Relaxed structures from a DFT study of F on C's site at the C core of the 90° Shockley partial in SiC (F-43m)

They can include metastable forms and reference structures, such as a clean host or a free molecule. Learned potentials proposed many of the starting structures, and made any amorphous part.

The defect in the perfect supercell (C287FSi288, charge +2, net moment 1 μB), relaxed in r2SCAN:
576
Lattice="16.0065 -15.0911 0 16.0065 15.0911 0 0 0 12.3218" pbc="T T T"
C 16.008 -13.203 0.001
Si 17.789 -12.574 0.001
C 12.448 -10.689 0
C 17.784 -10.689 0
Si 14.228 -10.058 0.001
Si 19.562 -10.063 0.001
C 8.891 -8.175 0
C 14.226 -8.175 0
C 19.561 -8.174 0
Si 21.335 -7.551 0.004
Si 10.669 -7.544 0
Si 16.004 -7.546 0.001
C 10.669 -5.66 0
C 16.005 -5.66 0
C 21.341 -5.658 0
Si 7.114 -5.031 0
Si 12.447 -5.031 0
Si 17.779 -5.031 0
Si 23.108 -5.04 0.015
C 28.47 -3.155 0.019
C 7.113 -3.145 0.001
C 12.447 -3.146 0
C 17.78 -3.145 0
C 23.099 -3.145 0
Si 3.563 -2.515 0.001
Si 8.892 -2.518 0
Si 14.224 -2.517 0
Si 19.549 -2.512 0.001
C 3.558 -0.629 0.001
C 8.891 -0.631 0.001
C 14.226 -0.63 0
C 19.558 -0.628 0.001
C 24.892 -0.61 0
C 30.239 -0.626 0.003
Si 0.014 0.007 0.003
Si 5.338 -0.002 0.001
Si 10.67 -0.005 0.001
Si 16.001 -0.001 0.001
Si 21.326 0.01 0.003
Si 26.681 0.013 0.015
C 5.334 1.885 0.001
C 10.67 1.883 0.001
C 16.004 1.886 0.001
C 21.338 1.889 0.001
C 26.675 1.885 0
Si 7.113 2.508 0.001
Si 12.448 2.507 0.001
Si 17.78 2.516 0.001
Si 23.111 2.526 0.001
Si 28.458 2.523 0.004
C 7.112 4.398 0.001
C 12.449 4.397 0.002
C 17.783 4.402 0.001
C 23.118 4.404 0
Si 8.89 5.013 0.003
Si 14.229 5.024 0.001
Si 19.56 5.032 0.001
Si 24.897 5.035 0
C 8.89 6.909 0.003
C 14.228 6.915 0.002
C 19.562 6.917 0.001
Si 10.678 7.497 0.011
Si 16.01 7.542 0.001
Si 21.341 7.547 0
C 10.685 9.42 0.019
C 16.007 9.431 0.002
C 21.341 9.432 0.001
Si 12.471 10.044 0.002
Si 17.79 10.06 0.001
C 17.788 11.947 0.002
Si 14.274 12.584 0.011
Si 24.759 -2.418 0.184
Si 15.12 -12.572 1.542
C 15.116 -10.689 1.541
C 20.452 -10.69 1.541
Si 11.559 -10.057 1.541
Si 16.895 -10.06 1.541
C 11.559 -8.175 1.541
C 16.894 -8.175 1.541
C 22.229 -8.176 1.541
Si 8.002 -7.544 1.541
Si 13.337 -7.545 1.541
Si 18.67 -7.548 1.541
C 8.002 -5.66 1.54
C 13.337 -5.66 1.54
C 18.671 -5.66 1.54
C 24.007 -5.661 1.541
Si 9.781 -5.031 1.541
Si 15.113 -5.031 1.541
Si 20.443 -5.034 1.543
Si 25.777 -5.043 1.55
C 4.446 -3.144 1.541
C 9.78 -3.146 1.541
C 15.114 -3.145 1.54
C 20.44 -3.145 1.542
C 25.789 -3.145 1.517
Si 6.226 -2.516 1.541
Si 11.558 -2.518 1.541
Si 16.888 -2.515 1.541
Si 27.573 -2.502 1.55
C 0.891 -0.629 1.542
C 6.224 -0.63 1.541
C 11.559 -0.631 1.541
C 16.892 -0.629 1.541
C 22.224 -0.625 1.542
C 27.566 -0.628 1.541
Si 2.673 0.001 1.542
Si 8.003 -0.004 1.541
Si 13.336 -0.004 1.541
Si 18.665 0.003 1.542
Si 29.353 0.008 1.546
C 2.668 1.886 1.541
C 8.002 1.884 1.541
C 13.337 1.884 1.541
C 18.671 1.887 1.541
C 24.005 1.896 1.542
C 29.344 1.887 1.541
Si 4.447 2.513 1.541
Si 9.781 2.507 1.542
Si 15.115 2.513 1.541
Si 20.445 2.52 1.542
Si 25.787 2.524 1.543
C 9.781 4.397 1.542
C 15.116 4.401 1.541
C 20.45 4.403 1.541
C 25.787 4.403 1.54
Si 6.222 5.024 1.542
Si 11.561 5.015 1.544
Si 16.894 5.029 1.541
Si 22.227 5.035 1.541
C 11.564 6.908 1.549
C 16.895 6.916 1.541
C 22.229 6.918 1.54
Si 7.997 7.534 1.546
Si 13.345 7.537 1.543
Si 18.675 7.545 1.541
C 13.339 9.43 1.542
C 18.673 9.432 1.541
Si 15.126 10.056 1.543
Si 20.454 10.061 1.541
C 15.125 11.945 1.548
Si 16.91 12.578 1.544
Si 22.197 -2.507 1.563
Si 23.989 0.028 1.563
C 16.006 -13.205 3.081
Si 17.787 -12.575 3.081
C 12.448 -10.689 3.081
C 17.784 -10.69 3.081
Si 14.228 -10.059 3.081
Si 19.562 -10.063 3.081
C 8.891 -8.174 3.081
C 14.226 -8.175 3.081
C 19.561 -8.175 3.081
Si 21.336 -7.55 3.082
Si 10.669 -7.544 3.081
Si 16.004 -7.546 3.081
C 10.669 -5.66 3.081
C 16.004 -5.66 3.081
C 21.339 -5.66 3.081
Si 7.114 -5.03 3.081
Si 12.447 -5.031 3.081
Si 17.779 -5.031 3.081
Si 23.11 -5.035 3.086
C 7.114 -3.145 3.081
C 12.447 -3.146 3.081
C 17.779 -3.145 3.081
C 23.115 -3.144 3.081
C 28.451 -3.144 3.078
Si 3.562 -2.515 3.082
Si 8.892 -2.517 3.081
Si 14.224 -2.517 3.081
Si 19.549 -2.513 3.085
Si 24.882 -2.505 3.097
C 3.557 -0.629 3.081
C 8.892 -0.63 3.081
C 14.226 -0.631 3.081
C 19.558 -0.628 3.081
C 24.896 -0.625 3.081
C 30.234 -0.629 3.081
Si 0.005 0.003 3.082
Si 5.337 -0.002 3.081
Si 10.67 -0.004 3.081
Si 16.001 -0.001 3.081
Si 21.328 0.008 3.085
Si 26.677 0.01 3.086
C 5.335 1.886 3.081
C 10.67 1.884 3.081
C 16.004 1.886 3.081
C 21.338 1.89 3.081
C 26.676 1.888 3.081
Si 7.113 2.511 3.081
Si 12.448 2.509 3.082
Si 17.78 2.516 3.081
Si 23.112 2.526 3.085
Si 28.457 2.521 3.082
C 7.113 4.4 3.081
C 12.449 4.398 3.083
C 17.783 4.402 3.081
C 23.118 4.405 3.081
Si 8.89 5.023 3.082
Si 14.228 5.026 3.082
Si 19.56 5.033 3.081
Si 24.897 5.035 3.081
C 8.891 6.915 3.081
C 14.227 6.916 3.083
C 19.562 6.917 3.081
Si 10.668 7.538 3.084
Si 16.009 7.543 3.082
Si 21.341 7.547 3.081
C 10.668 9.435 3.078
C 16.006 9.431 3.083
C 21.341 9.432 3.081
Si 12.45 10.059 3.081
Si 17.788 10.06 3.082
C 17.787 11.947 3.083
Si 14.232 12.579 3.084
Si 15.119 -12.573 4.621
C 15.116 -10.69 4.621
C 20.451 -10.69 4.621
Si 11.559 -10.057 4.621
Si 16.895 -10.061 4.621
C 11.559 -8.175 4.621
C 16.894 -8.175 4.621
C 22.229 -8.175 4.621
Si 8.002 -7.544 4.621
Si 13.337 -7.545 4.621
Si 18.67 -7.547 4.621
C 8.002 -5.66 4.621
C 13.337 -5.66 4.621
C 18.671 -5.66 4.621
C 24.007 -5.66 4.621
Si 9.781 -5.031 4.621
Si 15.113 -5.031 4.621
Si 20.444 -5.032 4.621
Si 25.783 -5.036 4.621
C 4.447 -3.145 4.621
C 9.781 -3.145 4.621
C 15.113 -3.145 4.621
C 20.447 -3.144 4.621
C 25.788 -3.145 4.622
Si 6.227 -2.516 4.621
Si 11.558 -2.518 4.621
Si 16.887 -2.515 4.621
Si 22.216 -2.511 4.621
Si 27.569 -2.51 4.621
C 0.889 -0.629 4.621
C 6.225 -0.63 4.621
C 11.559 -0.631 4.621
C 16.891 -0.629 4.621
C 22.227 -0.627 4.621
C 27.565 -0.628 4.621
Si 2.671 0 4.621
Si 8.003 -0.003 4.621
Si 13.336 -0.004 4.621
Si 18.664 0.003 4.621
Si 24 0.011 4.621
Si 29.348 0.005 4.621
C 2.667 1.886 4.621
C 8.002 1.885 4.621
C 13.338 1.884 4.621
C 18.67 1.887 4.621
C 24.006 1.89 4.621
C 29.344 1.887 4.621
Si 4.446 2.513 4.621
Si 9.781 2.51 4.621
Si 15.115 2.513 4.621
Si 20.445 2.521 4.621
Si 25.785 2.522 4.621
C 9.781 4.4 4.621
C 15.116 4.401 4.621
C 20.45 4.404 4.621
C 25.786 4.402 4.621
Si 6.222 5.026 4.621
Si 11.559 5.025 4.621
Si 16.895 5.029 4.621
Si 22.227 5.036 4.621
C 11.559 6.918 4.621
C 16.895 6.916 4.621
C 22.229 6.918 4.621
Si 7.998 7.539 4.621
Si 13.339 7.543 4.621
Si 18.675 7.545 4.621
C 13.335 9.434 4.621
C 18.674 9.431 4.621
Si 15.119 10.059 4.621
Si 20.454 10.061 4.621
C 15.114 11.947 4.621
Si 16.899 12.577 4.621
Si 24.883 -2.505 6.147
C 16.006 -13.205 6.161
Si 17.786 -12.575 6.161
C 12.448 -10.689 6.161
C 17.784 -10.69 6.161
Si 14.228 -10.059 6.161
Si 19.562 -10.063 6.161
C 8.891 -8.174 6.161
C 14.226 -8.175 6.161
C 19.561 -8.175 6.161
Si 21.336 -7.55 6.16
Si 10.669 -7.544 6.161
Si 16.004 -7.546 6.161
C 10.669 -5.66 6.161
C 16.004 -5.66 6.161
C 21.339 -5.66 6.161
Si 7.114 -5.03 6.161
Si 12.447 -5.031 6.161
Si 17.779 -5.031 6.161
Si 23.11 -5.035 6.156
C 7.114 -3.145 6.161
C 12.447 -3.146 6.161
C 17.779 -3.145 6.161
C 23.115 -3.144 6.161
C 28.451 -3.144 6.165
Si 3.562 -2.515 6.16
Si 8.892 -2.517 6.161
Si 14.224 -2.517 6.161
Si 19.549 -2.513 6.157
C 3.557 -0.629 6.161
C 8.892 -0.63 6.161
C 14.226 -0.631 6.161
C 19.558 -0.628 6.16
C 24.896 -0.625 6.161
C 30.234 -0.629 6.161
Si 0.005 0.003 6.16
Si 5.337 -0.002 6.161
Si 10.67 -0.004 6.161
Si 16.001 -0.001 6.161
Si 21.328 0.008 6.157
Si 26.677 0.009 6.156
C 5.335 1.885 6.161
C 10.67 1.884 6.161
C 16.004 1.886 6.161
C 21.338 1.89 6.16
C 26.676 1.888 6.161
Si 7.113 2.511 6.161
Si 12.448 2.509 6.16
Si 17.78 2.516 6.161
Si 23.112 2.526 6.157
Si 28.457 2.521 6.16
C 7.113 4.4 6.161
C 12.449 4.398 6.159
C 17.783 4.402 6.161
C 23.117 4.405 6.161
Si 8.89 5.023 6.16
Si 14.228 5.026 6.16
Si 19.56 5.033 6.161
Si 24.897 5.035 6.161
C 8.891 6.915 6.161
C 14.227 6.916 6.16
C 19.562 6.917 6.161
Si 10.668 7.539 6.159
Si 16.009 7.543 6.16
Si 21.341 7.547 6.161
C 10.668 9.435 6.165
C 16.006 9.431 6.16
C 21.341 9.432 6.161
Si 12.45 10.059 6.161
Si 17.788 10.06 6.16
C 17.787 11.946 6.159
Si 14.232 12.579 6.159
Si 15.12 -12.572 7.7
C 15.116 -10.69 7.702
C 20.452 -10.69 7.701
Si 11.559 -10.057 7.701
Si 16.895 -10.06 7.701
C 11.559 -8.175 7.702
C 16.894 -8.175 7.702
C 22.229 -8.176 7.702
Si 8.002 -7.544 7.702
Si 13.337 -7.545 7.701
Si 18.67 -7.547 7.701
C 8.002 -5.66 7.702
C 13.337 -5.66 7.702
C 18.671 -5.66 7.702
C 24.007 -5.661 7.702
Si 9.781 -5.031 7.702
Si 15.114 -5.031 7.701
Si 20.443 -5.034 7.699
Si 25.776 -5.041 7.693
C 4.446 -3.144 7.701
C 9.78 -3.146 7.702
C 15.114 -3.145 7.702
C 20.44 -3.145 7.7
C 25.787 -3.144 7.726
Si 6.226 -2.516 7.701
Si 11.558 -2.518 7.701
Si 16.888 -2.515 7.701
Si 22.197 -2.507 7.68
Si 27.572 -2.502 7.693
C 0.891 -0.629 7.7
C 6.224 -0.63 7.701
C 11.559 -0.631 7.701
C 16.892 -0.629 7.701
C 22.223 -0.625 7.699
C 27.566 -0.628 7.702
Si 2.673 0.001 7.701
Si 8.003 -0.004 7.701
Si 13.336 -0.004 7.701
Si 18.665 0.003 7.7
Si 23.989 0.027 7.68
Si 29.353 0.008 7.697
C 2.668 1.886 7.701
C 8.002 1.884 7.701
C 13.337 1.884 7.701
C 18.671 1.887 7.701
C 24.005 1.897 7.7
C 29.344 1.887 7.702
Si 4.447 2.513 7.701
Si 9.781 2.507 7.701
Si 15.115 2.513 7.701
Si 20.445 2.52 7.7
Si 25.787 2.524 7.699
C 9.781 4.397 7.7
C 15.116 4.401 7.701
C 20.45 4.403 7.702
C 25.787 4.403 7.702
Si 6.222 5.024 7.7
Si 11.561 5.015 7.698
Si 16.895 5.029 7.701
Si 22.227 5.035 7.701
C 11.564 6.908 7.694
C 16.895 6.916 7.701
C 22.229 6.918 7.702
Si 7.997 7.534 7.697
Si 13.345 7.537 7.699
Si 18.675 7.545 7.701
C 13.339 9.43 7.7
C 18.673 9.432 7.701
Si 15.126 10.056 7.699
Si 20.454 10.061 7.701
C 15.125 11.945 7.694
Si 16.909 12.578 7.698
Si 24.765 -2.421 9.071
C 16.008 -13.203 9.242
Si 17.789 -12.574 9.241
C 12.448 -10.689 9.242
C 17.784 -10.689 9.242
Si 14.228 -10.058 9.241
Si 19.562 -10.063 9.241
C 8.891 -8.175 9.242
C 14.226 -8.175 9.242
C 19.561 -8.174 9.242
Si 21.335 -7.551 9.239
Si 10.669 -7.544 9.242
Si 16.004 -7.546 9.242
C 10.669 -5.66 9.242
C 16.005 -5.66 9.242
C 21.341 -5.658 9.242
Si 7.114 -5.031 9.242
Si 12.447 -5.031 9.242
Si 17.779 -5.031 9.242
Si 23.108 -5.039 9.227
C 28.47 -3.155 9.224
C 7.113 -3.145 9.242
C 12.447 -3.146 9.242
C 17.78 -3.145 9.242
C 23.098 -3.144 9.24
Si 3.563 -2.515 9.241
Si 8.892 -2.518 9.242
Si 14.224 -2.517 9.242
Si 19.549 -2.512 9.241
C 3.558 -0.629 9.241
C 8.891 -0.631 9.242
C 14.226 -0.63 9.242
C 19.558 -0.628 9.241
C 24.891 -0.609 9.24
C 30.239 -0.626 9.239
Si 0.014 0.006 9.239
Si 5.338 -0.002 9.241
Si 10.67 -0.005 9.242
Si 16.001 -0.001 9.242
Si 21.326 0.01 9.238
Si 26.68 0.013 9.227
C 5.334 1.885 9.242
C 10.67 1.883 9.241
C 16.004 1.886 9.242
C 21.338 1.889 9.241
C 26.675 1.885 9.242
Si 7.113 2.508 9.241
Si 12.448 2.507 9.241
Si 17.78 2.516 9.242
Si 23.111 2.526 9.241
Si 28.458 2.523 9.239
C 7.112 4.398 9.242
C 12.449 4.397 9.24
C 17.783 4.402 9.242
C 23.118 4.404 9.242
Si 8.89 5.013 9.239
Si 14.229 5.024 9.241
Si 19.56 5.032 9.242
Si 24.897 5.035 9.242
C 8.89 6.909 9.239
C 14.228 6.915 9.241
C 19.562 6.917 9.242
Si 10.677 7.498 9.232
Si 16.01 7.542 9.241
Si 21.341 7.547 9.242
C 10.684 9.421 9.224
C 16.007 9.431 9.241
C 21.341 9.432 9.242
Si 12.471 10.044 9.241
Si 17.79 10.06 9.241
C 17.788 11.947 9.24
Si 14.274 12.584 9.232
Si 15.126 -12.568 10.782
C 15.117 -10.687 10.782
C 20.45 -10.692 10.782
Si 11.559 -10.057 10.782
Si 16.896 -10.059 10.782
C 11.559 -8.175 10.782
C 16.895 -8.174 10.782
C 22.223 -8.18 10.782
Si 8.002 -7.544 10.782
Si 13.337 -7.545 10.782
Si 18.67 -7.547 10.782
C 8.002 -5.66 10.782
C 13.337 -5.66 10.782
C 18.673 -5.659 10.782
C 23.995 -5.663 10.782
Si 25.798 -5.381 10.783
Si 9.78 -5.031 10.782
Si 15.113 -5.031 10.782
Si 20.445 -5.032 10.782
C 4.446 -3.144 10.782
C 9.78 -3.146 10.782
C 15.114 -3.145 10.782
C 20.445 -3.143 10.782
F 25.481 -2.928 10.754
Si 6.226 -2.517 10.782
Si 11.558 -2.518 10.782
Si 16.888 -2.515 10.782
Si 22.2 -2.501 10.781
Si 27.899 -2.409 10.783
C 0.892 -0.628 10.782
C 6.224 -0.63 10.782
C 11.559 -0.631 10.782
C 16.892 -0.629 10.782
C 22.223 -0.625 10.782
C 27.564 -0.615 10.782
Si 2.674 0.001 10.782
Si 8.003 -0.004 10.782
Si 13.336 -0.004 10.782
Si 18.665 0.003 10.782
Si 23.985 0.022 10.781
Si 29.38 0.026 10.782
C 2.668 1.886 10.782
C 8.002 1.884 10.782
C 13.337 1.884 10.782
C 18.671 1.887 10.782
C 24.006 1.891 10.782
C 29.347 1.895 10.782
Si 4.447 2.512 10.782
Si 9.781 2.506 10.782
Si 15.115 2.512 10.782
Si 20.445 2.52 10.782
Si 25.785 2.522 10.782
C 9.781 4.397 10.782
C 15.116 4.4 10.782
C 20.45 4.403 10.782
C 25.786 4.401 10.782
Si 6.22 5.017 10.782
Si 11.563 5.011 10.782
Si 16.895 5.029 10.782
Si 22.227 5.035 10.782
C 11.563 6.907 10.782
C 16.895 6.916 10.782
C 22.229 6.918 10.782
Si 7.99 7.503 10.782
Si 13.347 7.533 10.782
Si 18.675 7.545 10.782
C 13.341 9.429 10.782
C 18.674 9.432 10.782
Si 15.131 10.055 10.782
Si 20.455 10.061 10.782
C 15.126 11.946 10.782
Si 16.913 12.578 10.782
